formula, space group, system, functional, remark, lattice thermal conductivity at 300 K (perpendicular to c) [W/(m K)], lattice thermal conductivity at 300 K (along c) [W/(m K)]
4H-SiC, P63mc, "B on C's site, 4H polytype, quasi-cubic (k) C site, charge -1, no free-carrier scattering, 1e20 defects/cm³", r²SCAN + T-matrix and Boltzmann transport, this method missed its lab check on dopants that give free carriers; the defect's scattering is probably a little low; the change in the bonds probably reaches beyond the atoms calculated, 424, 345